ωB97M-V//ωB97X-D3(BJ) predicts that the gas-phase ion-pair formation e⁻ + Hnacnac → nacnac⁺ (rearranged) + H⁻ + e⁻ (parent molecule: N,N'-dimethyl-2,4-pentanediimine (enamine), nacnac: the neutral radical of the N,N'-dimethyl-2,4-pentanediiminato ligand) (remark: not checked against measurements) has a thermochemical onset at 0 K of 7.50 eV.

ωB97M-V//ωB97X-D3(BJ) predicts that dissociative electron attachment to gas-phase PtOF yielding O⁻ and PtF (remark: not checked against measurements; a ground state's spin is unsure) has a thermochemical onset at 0 K of 2.63 eV.

CCSD(T)//ωB97X-D3(BJ) predicts that the reaction RuCl(NH2)(g) + e⁻ → RuCl⁺(g) + NH2(g) + 2e⁻ (remark: not checked against measurements) has a thermochemical onset at 0 K of 11.31 eV.

r2SCAN-D4//ωB97X-D3(BJ) predicts that the gas-phase dissociative ionization e⁻ + SnEt3Cl → SnEt2Cl + C2H5⁺ + 2 e⁻ (remark: not checked against measurements) has a thermochemical onset at 0 K of 10.68 eV.

r2SCAN-D4//ωB97X-D3(BJ) predicts that the gas-phase dissociative electron attachment e⁻ + CuCl(SMe2) → Cu(SMe2) + Cl⁻ (remark: not checked against measurements) has a thermochemical onset at 0 K of 1.46 eV.

r2SCAN-D4//ωB97X-D3(BJ) gives the gas-phase ion-pair formation e⁻ + AlMe2(iBu) → AlMe(iBu)⁺ + CH3⁻ + e⁻ (remark: not checked against measurements) a thermochemical onset at 0 K of 9.24 eV.

PBE0-D3(BJ)//ωB97X-D3(BJ) gives the gas-phase dissociative electron attachment e⁻ + InMeBr → InBr⁻ + CH3 (remark: not checked against measurements) a thermochemical onset at 0 K of 0.05 eV.

r2SCAN-D4//ωB97X-D3(BJ) gives the gas-phase dissociative ionization e⁻ + Ta(NH2) → Ta + NH2⁺ + 2 e⁻ (remark: not checked against measurements; an atom's spin-orbit lowering may be too small) a thermochemical onset at 0 K of 15.20 eV.